Calculated properties

When monoclinic Sr3NiInO6 (C2/c) is calculated with r²SCAN+U, the elastic stiffness constant C44 is 52.4 GPa, the elastic stiffness constant C55 is 85.5 GPa, the elastic stiffness constant C66 is 54.0 GPa, the elastic stiffness constant C15 is 27.5 GPa, the elastic stiffness constant C25 is -10.3 GPa and the elastic stiffness constant C35 is 6.0 GPa.
When tetragonal TiW (I4/mmm) is calculated with DFT-r2SCAN, the Bader volume averaged over Ti sites is 11.2 Å³ and the Bader volume averaged over W sites is 21.1 Å³.
When monoclinic MnAuTe4 (C2/m) is calculated with r²SCAN+rVV10, the ⟨q_Bader⟩(Mn) is 0.88 e, the ⟨q_Bader⟩(Au) is -0.27 e and the ⟨q_Bader⟩(Te) is -0.15 e.
When rhombohedral Mn2Te2Se (R-3m) is calculated with r²SCAN+rVV10, the Mn 3d projected DOS at the Fermi level (states/eV per Mn atom) is 0.12, the Te 5s projected DOS at the Fermi level (states/eV per Te atom) is 0.005, the Te 5p projected DOS at the Fermi level (states/eV per Te atom) is 0.45 and the Se 4p projected DOS at the Fermi level (states/eV per Se atom) is 0.15.
We ran DFT-r2SCAN on rhombohedral Nb3Sb(PO4)6 (R3) and found that its compression modulus is 54 GPa.
We ran DFT-r2SCAN on orthorhombic ordered Hf0.3Zr0.7 (Immm) and found that its 450 nm reflectance is 54 %, its 550 nm reflectance is 56 %, its 633 nm reflectance is 58 % and its 650 nm reflectance is 58 %.
We ran DFT-r2SCAN on tetragonal Ca2CuAu4Ga3 (P-4m2) and found that its E_form is -0.5 eV/atom.
We ran DFT-r2SCAN on rhombohedral Ta2V3Cr (R-3m) and found that its nearest-neighbour V–Cr distance is 2.48 angstrom and its nearest-neighbour Ta–V distance is 2.89 angstrom.
We ran r²SCAN+rVV10 on monoclinic Rb3Y2InS6 (C2/m) and found that its nearest-neighbour In–S distance is 2.69 angstrom, its nearest-neighbour Y–S distance is 2.76 angstrom and its nearest-neighbour Rb–S distance is 3.27 angstrom.
We ran DFT-r2SCAN on type-I clathrate Ba4Au3Ge20 and found that its 5p-projected electron count per Ba site in the occupied bands is 6.0, its occupied Ba 5p band center relative to the Fermi level is -14.30 eV, its 5d-projected electron count per Au site in the occupied bands is 9.6, its occupied Au 5d band center relative to the Fermi level is -4.71 eV, its 4s-projected electron count per Ge site in the occupied bands is 1.4 and its occupied Ge 4s band center relative to the Fermi level is -8.72 eV.
When cubic Ba2CrSbO6 (Fm-3m) is calculated with DFT-HSE06, the computed min. direct gap is 2.93 eV and the computed band gap with SOC is 2.93 eV.
We ran DFT-r2SCAN on orthorhombic La2NiPd (Amm2) and found that its Bader volume averaged over La sites is 23.8 Å³, its Bader volume averaged over Ni sites is 23.0 Å³ and its Bader volume averaged over Pd sites is 26.4 Å³.